optB88-vdW//rev-vdW-DF2 predicts that the reaction Ir(MeCp)(chd)(g) + 41/3 O2(g) → Ir(s) + 12 CO2(g) + 25/6 H2(g) + 10/3 H2O(g) (chd: 1,3-cyclohexadiene) (remark: this method missed its lab check, putting depositions too far uphill) has a ΔE_elec of reaction of -56.31 eV, a Gibbs free energy change at 200 °C for gaseous reactants and products each at 1 bar of -59.36 eV, a Gibbs free energy change at 300 °C for gaseous reactants and products each at 1 bar of -59.91 eV and a Gibbs free energy change at 400 °C for gaseous reactants and products each at 1 bar of -60.49 eV.
rev-vdW-DF2 gives the reaction 1/2 [RuCl2(CO)3]2(g) + 2/3 AlH3(N(CH3)3)(g) → Ru(s) + 2/3 AlCl3(g) + 2/3 N(CH3)3(g) + 3 CO(g) + H2(g) (remark: this method missed its lab check, putting depositions too far uphill) a ΔE_elec of reaction of 1.18 eV, a Gibbs free energy change at 200 °C for gaseous reactants and products each at 1 bar of -1.90 eV, a Gibbs free energy change at 300 °C for gaseous reactants and products each at 1 bar of -2.48 eV and a Gibbs free energy change at 400 °C for gaseous reactants and products each at 1 bar of -3.06 eV.